Simulation summary

We ran r2SCAN-D4//ωB97X-D3(BJ) on the gas-phase dissociative ionization e⁻ + Sb(NHMe)3 → Sb(NHMe)2 + NHMe⁺ (rearranged) + 2 e⁻ (remark: not checked against measurements) and found that its 0 K thermochemical threshold energy is 8.58 eV.

When the gas-phase dissociative electron attachment e⁻ + Ni(vtms)(CO)3 → Ni(CO)3⁻ + SiMe3(vinyl) (vtms: vinyltrimethylsilane) is calculated with B2GP-PLYP-D3(BJ)//ωB97X-D3(BJ) (remark: not checked against measurements; spin-contaminated), the 0 K thermochemical threshold energy is 0.41 eV.

When the gas-phase ion-pair formation e⁻ + SnMe3(O2CH) → SnMe2(O2CH)⁺ + CH3⁻ + e⁻ is calculated with CCSD(T)//ωB97X-D3(BJ) (remark: not checked against measurements), the 0 K thermochemical threshold energy is 9.10 eV.

We ran ωB97M-V//ωB97X-D3(BJ) on the gas-phase ion-pair formation e⁻ + MnCp(CO)(PF3) → Mn(CO)(PF3)⁺ + Cp⁻ + e⁻ (remark: not checked against measurements; a ground state's spin is unsure) and found that its 0 K thermochemical threshold energy is 8.26 eV.